Simulation summary

We ran HISS on a regular O atom (as a self-trapping site) near the interface of amorphous Al2O3 on amorphous InGa3Zn2O8 (3.8 Å deep in the a-Al2O3 layer measured from interface 2, bonded to 2 Al) (remark: one site in one model; shallow levels aren't counted) and found that its q(EF = E_VBM), a-InGa3Zn2O8 is 1 e and its q at EF = E_CBM of amorphous InGa3Zn2O8 is 0.00 e.
When substitutional C on an O site near the amorphous HfO2/amorphous InGa3Zn2O8 interface (6.8 angstroms inside the InGa3Zn2O8 (amorphous) from interface 2) is calculated with HISS (remark: one site in one model; shallow levels aren't counted; the defect moves or rebonds away from this site; includes a wider rearrangement of the stack), the q(EF = E_VBM), a-InGa3Zn2O8 is 6 e and the q at EF = E_CBM of amorphous InGa3Zn2O8 is -2 e.